[HSE06] an O vacancy with added NH near the interface of amorphous SiO2 on amorphous InGaZnO4, 5.6 Å into the amorphous SiO2 from interface 1 (remark: one site in one model; not checked against measurements): passivation reaction energy (negative if exothermic) exchanging atoms with N2 molecules and H2 molecules (Fermi level at mid-gap of amorphous InGaZnO4) = 1.47 eV, passivation reaction energy (negative if exothermic) from NH3, releasing H2 (Fermi level at mid-gap of amorphous InGaZnO4) = 2.58 eV